GGA-PBEsol predicts that ScAlPAs in P3m1 has a Θ$_D$ (elastic) of 247.4 K.